{"formula": "Pd5Co(100) slab", "sg": "Cmmm", "case": "thickness t = 3.8 Å", "xc": "MEAM (force field)", "surface energy γ [J/m²]": 1.81}
{"formula": "Ru2WTa3(101) slab", "sg": "P4/mmm", "case": "thickness t = 9.0 Å", "xc": "r2SCAN", "surface energy γ [J/m²]": 3.27}
{"formula": "HgAg2GeS2Se2(110) slab", "sg": "Fmm2", "case": "thickness t = 5.8 Å", "xc": "optPBE-vdW", "remark": "doubtful: it includes the strain energy of another functional's geometry", "surface energy γ [J/m²]": 0.48}
{"formula": "CoSn", "sg": "P63/mmc", "case": "(10-10) surface, 6.7 Å film", "xc": "r2SCAN", "surface energy γ [J/m²]": 1.35}